formula & space group & case & theory & strain energy [meV per atom] & average of the two in-plane principal stresses (tension taken as positive) [GPa] \\
\hline
Ba2NH & No. 166 & +1% biaxial strain in the (0001) plane & PET-OMat-S (machine-learned potential) & 1.201 & 0.771 \\